DFT results

tetragonal TiW2CrN2 (space group P4mm) by hybrid DFT (HSE06) (remark: doubtful: it includes the strain energy of another functional's geometry) -> formation energy from the elements -0.52 eV atom⁻¹
orthorhombic Ni2CoAgIn2 (space group Amm2) by DFT (r2SCAN) -> formation energy from the elements 0.10 eV atom⁻¹